HSE06 hybrid DFT gives the point defect Cuᵢ in hexagonal GeO₂ (most stable configuration on the diffusion path) (remark: not checked against measurements) a relaxation volume at charge +1, Fermi level at the top of the valence band of 9.3 Å³ and a defect relaxation volume in charge state +1 at EF = E_CBM of 18.3 Å³.